Computed values

According to PET-OMat-S (machine-learned potential), InGa3S2Te4 [P1] has a volume of 31.6 Å³ per atom.
At the BEEF-vdW level, RbMgAsBr6 [P312] (remark: doubtful) shows a hole mass (harmonic mean over directions) of 6.541 m_e.
At the r2SCAN level, Al6BAs7 [R3m] shows a lowest optical phonon at the zone centre (negative if imaginary) of 42.97 cm⁻¹ and a lattice thermal conductivity across the c axis at 300 K of 25.74 W/(m K).
At the PBEsol level, SrMg5Pd2 [Immm] shows a formation energy of -0.40 eV per atom.
According to r2SCAN, HfAuAl [F-43m] (+0.5% biaxial strain in the (001) plane) has an energy relative to the unstrained cell of 0.650 meV/atom and a mean in-plane stress, positive in tension of 1.035 GPa.
At the HSE12s level, Ti2V3Cr [R-3m] shows a computed band gap of 0.00 eV.
At the PBEsol level, CaLa2Cd3 [P4/mmm] (on the lattice of CaLa2Zn3) shows a density of states within about 0.2 eV of the Fermi level of 0.884 states/eV per atom.
At the rSCAN level, PtZn3 [P-6m2] shows a density of states within about 0.2 eV of the Fermi level of 0.349 states/eV per atom and a mean Fermi velocity of 7.974 10⁵ m/s.
According to SevenNet-l3i5 (machine-learned potential), Cu2AgAl3S6 [C2] has a formation energy of -0.78 eV per atom.
According to PBEsol, Na2MoO2Se2 [C2/c] has a mean electron effective mass of 1.12 electron masses.
According to r2SCAN, MgCd4Te5 [I-4m2] has an elastic constant C13 of 34.35 GPa, an elastic constant C33 of 50.37 GPa, an elastic constant C44 of 19.59 GPa, a Poisson's ratio (Hill average) of 0.343, a longitudinal speed of sound in a polycrystal of 3.333 km/s and a transverse speed of sound in a polycrystal of 1.628 km/s.
At the HSE06 level, LaVO4 [I41/a] (started as C2/c) shows a computed smallest direct gap of 4.733 eV.
At the DSH level, magnesium sulfide (MgS) [P42/mnm] (on the lattice of MgSe) shows a computed band gap of 4.78 eV.
At the TM level, CsRbLa2O4 [P-6m2] shows a hole mass (harmonic mean over directions) of 1.605 m_e.
At the revM06 level, MgSc2O4 [Fd-3m] shows a computed smallest direct gap of 7.845 eV.
According to HSE06, SrLaYAg [P4mm] has a computed band gap of 0.00 eV.